HSE06@PBE gives the ordered Ga₀.₅Al₀.₅As₀.₅Sb₀.₅ (11-20) surface (space group P3m1) (slab thickness = 4.2 Å) a theoretical band gap of 2.2 eV.
DFT (PBEsol) predicts that cubic nickel diarsenide has a density of 7.454 g/cm³, a mean distance to the nearest neighbour of 2.368 Å, a lattice constant a of 5.706 Å and a mean distance from Ni to its 6 nearest neighbours of 2.368 Å. When it is measured, the density is 7.24 g/cm³ (pyrite, 298 K) and a = 5.763 Å (pyrite, 298 K).
r2SCAN meta-GGA predicts that LuSc₃S₄ (space group Pm-3m) has a theoretical band gap of 0.0 eV.
SevenNet-l3i5 (machine-learned potential) gives a neutral O vacancy (V_O) (next to 1 Hf, 1 Sn and 1 Ti) in Hf₂TiSnO₈ (space group Immm) (vs. pure elements, 24 atoms/cell) a formation energy of 3.9 eV.
DFT (PBEsol) gives In₂AlSb₃ (space group Pm) a volume of 33 Å³/atom.
DFT (PBEsol) gives Zn incorporated on the Mg sublattice (Zn_Mg) in Li₇Mg (space group P-6m2) (1 out of 6) a lattice constant a of 6.049 Å, a lattice constant c of 4.970 Å, a mean distance from the doped site to its 12 nearest neighbours of 2.915 Å and a change in volume per atom of -2.096 %.
PBE+D3(BJ) predicts that TaW₂MoSe₈ (space group Pmm2) has a density of states within about 0.4 eV of the Fermi level of 0.258 states/eV per atom.
DFT (PBE) predicts that the (11-20) surface of ScInN2 (space group R-3m) (14.8 Å film) has a surface energy of 1.9 J/m2.